Simulation summary

Crystal, System, Method, Remark, Result
an O vacancy with added NH near the interface of amorphous La2O3 on amorphous SiO2, 1.8 Å into the amorphous La2O3 from interface 1, HISS, one site in one model; the defect moves or rebonds away from this site; a lower structure may be missing; the passivant doesn't stay bonded at the defect; includes a wider rearrangement of the stack; an unsure charge correction; not checked against measurements, "passivation reaction energy (negative if exothermic) exchanging atoms with N2 molecules and H2 molecules (Fermi level at mid-gap of amorphous La2O3) 0.75 eV; passivation reaction energy (negative if exothermic) from NH3, releasing H2 (Fermi level at mid-gap of amorphous La2O3) 1.98 eV"
"Si dangling bond with three Si back-bonds in the presence of added NH2, near the HfO2/Si(001) interface", "0.7 Å deep in Si, interface 2, bottom Si(001)/HfO2 interface", HSE06 hybrid DFT, "one site in one model; the site was built around H, so may be tight; a lower structure may be missing; the passivant also bonds to other atoms; its depth differs with its charge; not checked against measurements", "passivation reaction energy (negative if exothermic) exchanging atoms with N2 molecules and H2 molecules (Fermi level at mid-gap of Si) -2.76 eV; passivation reaction energy (negative if exothermic) from NH3, releasing 1/2 H2 (Fermi level at mid-gap of Si) -1.65 eV"